## silanol-terminated SiO2 (α-cristobalite, (101) face) with 4.9 single ≡Si–OH sites per nm², C atom (in C2H5OSb; bonded to 2 H, O and C) of the adsorbed product of the step O-Sb(OEt)2* + H → O-Sb(OEt)* + EtOH (earlier: Sb(OEt)3 binds at O-H and loses OEt as EtOH), coverage 0.61 per nm²
r2SCAN ΔSCF on r2SCAN+rVV10 geometries results
remark: not checked against measurements; the product may have lower forms; less sure, as electrons probably drifted into a level that the hole pulls down
core-level C 1s binding-energy shift (relative to C bonded to 2 H, O and C in gaseous Sb(OEt)3): -0.33 eV
final-state (screening) part of the C 1s shift (relative to C bonded to 2 H, O and C in gaseous Sb(OEt)3): -0.55 eV

## clean anatase TiO2(101), C atom (bonded to H and 2 C; one of 4 alike) of intact adsorbed benzotriazole, coverage 0.86 per nm²
HSE06 ΔSCF on r2SCAN+rVV10 geometries results
remark: not checked against measurements
core-level C 1s binding-energy shift (relative to C bonded to H and 2 C in gaseous benzotriazole, a mean over 4 such atoms): -0.10 eV

## bare W(110), C atom (bonded to H, 2 C and Pt, and to W of the surface) of intact adsorbed Pt(MeCp)Me3, coverage 0.88 per nm²
r2SCAN ΔSCF on r2SCAN+rVV10 geometries results
remark: not checked against measurements; partly dissociated, with a bond stretched by over 18%; at best metastable, as a reacted form is lower
core-level C 1s binding-energy shift (relative to C bonded to H, 2 C and Pt in gaseous Pt(MeCp)Me3, 1.41, 1.43 and 2.33 Å from its heavy neighbours, after adding the adsorbate-free surface's work function): -1.17 eV
initial-state part of the C 1s shift (relative to C bonded to H, 2 C and Pt in gaseous Pt(MeCp)Me3, 1.41, 1.43 and 2.33 Å from its heavy neighbours, after adding the adsorbate-free surface's work function): 1.17 eV
final-state (screening) part of the C 1s shift (relative to C bonded to H, 2 C and Pt in gaseous Pt(MeCp)Me3, 1.41, 1.43 and 2.33 Å from its heavy neighbours, after adding the adsorbate-free surface's work function): -2.34 eV

## SiO2/4H-SiC (polar faces), C atom (bonded to 1 N at 1.57 Å and 3 Si at 1.90 to 1.94 Å; bonded to the added N; 1.4 Å into the 4H-SiC from the interface at the Si face (0001) of 4H-SiC) at a Si dangling bond (backed by three C) with N in place of the Si (charge 0; 1.1 Å into the 4H-SiC from the interface at the Si face (0001) of 4H-SiC) in a stack
PBEsol ΔSCF on HSE06 geometries results
remark: atoms' shifts narrowly missed their lab check; one small model of the interface
C 1s BE shift vs. the same atom without the defect: 1.28 eV
C 1s chemical shift due to initial-state effects, relative to the same atom in the defect-free system: 1.40 eV
final-state component of the C 1s CLS vs. the same atom in the defect-free cell: -0.12 eV

## hydroxylated monoclinic HfO2(-111), with 2.3 terminal OH and 2.3 bridging OH per nm², C atom (in C2H6HfN; bonded to 3 H and N; one of 2 alike) of the adsorbed product of the step O-H* + (O)2Hf(NMe2)2* → (O)3Hf(NMe2)* + HNMe2 (earlier: Hf(NMe2)4 binds at O-H and loses NMe2 as HNMe2, then the grafted group loses NMe2 as HNMe2 to another O-H), coverage 0.76 per nm²
PBEsol ΔSCF on r2SCAN+rVV10 geometries results
remark: not checked against measurements; the product may have lower forms
core-level C 1s binding-energy shift relative to C bonded to 3 H and N in gaseous Hf(NMe2)4, a mean over 8 such atoms: -0.48 eV

## Al2O3(0001) (α phase, clean surface), C atom (bonded to H, O and 2 C; one of 4 alike) of intact adsorbed Ti(OiPr)4, coverage 0.73 per nm²
HSE06 ΔSCF on r2SCAN+rVV10 geometries results
remark: not checked against measurements
core-level C 1s binding-energy shift (relative to C bonded to H, O and 2 C in gaseous Ti(OiPr)4): -0.25 eV

## bare β-Si3N4(10-10), C atom (bonded to H, 2 C and Ru; one of 10 alike) of intact adsorbed RuCp2, coverage 0.76 per nm²
HSE06 ΔSCF on r2SCAN+rVV10 geometries results
remark: not checked against measurements
core-level C 1s binding-energy shift (relative to C bonded to H, 2 C and Ru in gaseous RuCp2): 1.46 eV

## bare (0001)-oriented ruthenium surface, C atom (bonded to 3 H and C, and to Ru of the surface) of intact adsorbed Hf(MeCp)2Me(OMe), coverage 0.63 per nm²
RPBE ΔSCF on r2SCAN+rVV10 geometries results
remark: not checked against measurements; partly dissociated, with a bond stretched by over 18%; at best metastable, as a reacted form is lower
core-level C 1s binding-energy shift (relative to C bonded to 3 H and C in gaseous Hf(MeCp)2Me(OMe), 1.50 Å from its heavy neighbour, after adding the adsorbate-free surface's work function): -1.22 eV

## Si(100)-(2×1) with two F atoms per dimer, one at each end, C atom (in C5H2F6O2; bonded to 3 F and C; C-F 1.33 to 1.36 Å, C-C 1.54 Å) of reacted hexafluoroacetylacetone (enol) (inserted into a surface Si-Si bond), coverage 0.85 per nm²
PBEsol ΔSCF on r2SCAN+rVV10 geometries results
remark: not checked against measurements; other products may be lower
C 1s photoelectron binding-energy shift ΔEb measured from the C of a free hexafluoroacetylacetone (Hhfac) molecule that is bonded to 3 F and C at heavy-atom distances of 1.34, 1.34, 1.34 and 1.52 Å: -1.35 eV

## clean hexagonal 4H-SiC(11-20), C atom (in C2H5; bonded to 2 H and C, and to Si of the surface) of reacted ZnEt2 (split into C2H5Zn (on C and Si) and C2H5 (on Si)), coverage 0.93 per nm²
r2SCAN ΔSCF on r2SCAN+rVV10 geometries results
remark: not checked against measurements; other products may be lower
C 1s CLS relative to C bonded to 2 H, C and Zn in gas-phase DEZ: -0.45 eV
initial-state contribution to the C 1s core-level shift relative to C bonded to 2 H, C and Zn in gas-phase ZnEt2: 1.00 eV
final-state (screening) part of the C 1s shift (relative to C bonded to 2 H, C and Zn in gaseous ZnEt2): -1.45 eV

## bare (111)-oriented copper surface, C atom (bonded to H and C, and to 3 Cu of the surface; one of 2 alike) of intact adsorbed C2H2, coverage 1.14 per nm²
r2SCAN ΔSCF on r2SCAN+rVV10 geometries results
remark: not checked against measurements
C 1s core-level shift relative to C bonded to H and C in gas-phase C2H2 (adsorbate-free surface's work function added): -2.95 eV
initial-state part of the C 1s shift (relative to C bonded to H and C in gaseous C2H2, after adding the adsorbate-free surface's work function): 1.48 eV
final-state (screening) part of the C 1s shift (relative to C bonded to H and C in gaseous C2H2, after adding the adsorbate-free surface's work function): -4.43 eV

## hydroxylated monoclinic ZrO2(-111), with 4.5 bridging OH per nm², C atom (in C6H17HfN2O; bonded to 3 H and N; one of 2 alike) of the adsorbed product of the step O-Hf(NEtMe)3* + H2O → O-Hf(NEtMe)2(OH)* + HNEtMe (earlier: Hf(NEtMe)4 binds at O-H and loses NEtMe as HNEtMe), coverage 0.75 per nm²
HSE06 ΔSCF on r2SCAN+rVV10 geometries results
remark: not checked against measurements; the product may have lower forms
carbon 1s core-electron binding-energy shift relative to C bonded to 3 H and N in gaseous Hf(NEtMe)4, averaged over 4 such atoms: -0.38 eV